First-principles data

formula & space group & method & result \\
\hline
tetragonal Ni2BaSbAs & I4mm & r²SCAN & ħω_p (intraband, unscreened) 4.26 eV; smallest principal Drude plasma energy ħω_p 2.54 eV; first (lowest) plasmon energy 12.50 eV; −Re(ε)/Im(ε) at a wavelength of 633 nm 0.00; percentage of solar radiation absorbed by an opaque slab 49 %; VLT (10 nm film) 48 % \\
tetragonal intermetallic Hf2ZrPd2 & P4/mbm & r²SCAN & ħω_p (intraband, unscreened) 2.56 eV; smallest principal Drude plasma energy ħω_p 2.31 eV; first (lowest) plasmon energy 14.41 eV; −Re(ε)/Im(ε) at a wavelength of 633 nm 0.36; percentage of solar radiation absorbed by an opaque slab 38 %; VLT (10 nm film) 25 % \\
Sc2ZrGaC & P4/mmm & r²SCAN & ħω_p (intraband, unscreened) 3.18 eV; smallest principal Drude plasma energy ħω_p 2.90 eV; first (lowest) plasmon energy 0.81 eV; width of the transparency window above the plasmon 0.23 eV; percentage of solar radiation absorbed by an opaque slab 53 %; VLT (10 nm film) 18 % \\
tetragonal intermetallic Sc5Rh4Pt & P4/mmm & r²SCAN & ħω_p (intraband, unscreened) 4.48 eV; smallest principal Drude plasma energy ħω_p 4.03 eV; first (lowest) plasmon energy 11.30 eV; −Re(ε)/Im(ε) at a wavelength of 633 nm 0.62; percentage of solar radiation absorbed by an opaque slab 40 %; VLT (10 nm film) 48 % \\